r2SCAN with half a core hole run on a-InGaZnO4, O atom (of a hydroxyl; neighbours In at 2.09 Å (which has 5 O), Zn at 2.09 Å (4 O), In at 2.27 Å (6 O); H at 1.001 Å; 1.0 Å from the defect) at interstitial H (charge +1; as a hydroxyl; nearest metals In at 2.4 Å, In at 2.7 Å, Zn at 2.8 Å, Ga at 2.8 Å and In at 2.9 Å), 1 eV broadening applied, energy calibrant: measured ZnO peak (remark: not checked against measurements; a learned potential made the glass) finished: absolute height of the 1st of 3 peaks in the oxygen K-edge absorption spectrum = 0.90 Mb, absolute height of the 2nd of 3 peaks in the oxygen K-edge absorption spectrum = 1.32 Mb, O K-edge absorption cross section at the 3rd of 3 peaks = 0.53 Mb
r2SCAN+rVV10 run on wurtzite Al0.67Sc0.33N with Ca on 2.08% of the cation sites and O on 2.08% of the anion sites, stress-free, one quasi-random Al31Sc16CaN47O cell, uniform polarization reversal through the layered hexagonal structure (remark: not checked against measurements) finished: polarisation switching barrier = 84.9 meV per formula unit, ΔE between final and initial polarization states, E_final − E_initial, with dopants kept on their original sites = 6.6 meV per formula unit, P_s along c (ΔP/2) = 107.0 μC/cm²
dielectric-dependent r2SCAN hybrid on r2SCAN geometries run on AlSb (F-43m), undissociated 60° dislocation, Burgers vector 1/2⟨110⟩, line along ⟨110⟩, glide plane (111), core structure: glide set, with a 5/7 ring and a single period, dipole array with cores 21 Å apart (remark: the same calculation in HSE06 missed its lab check) finished: highest occupied level relative to the bulk VBM, over both cores (bulk band gap 1.92 eV) = 0.23 eV, lowest unoccupied level relative to the bulk VBM (over both cores, bulk band gap 1.92 eV) = 1.33 eV
rev-vdW-DF2 run on the reaction SiH2Cl* → SiHCl* + H* on Si-terminated IrSi(011) (axes b < a < c) finished: TS Si···H distance (bond cleavage) = 2.30 Å, transition-state imaginary-mode wavenumber with immobile slab atoms, sign dropped = 359 cm^-1, net Bader charge on the adsorbate in the activated complex = 0.63 e, E_ZPE(TS) − E_ZPE(IS) = -0.04 eV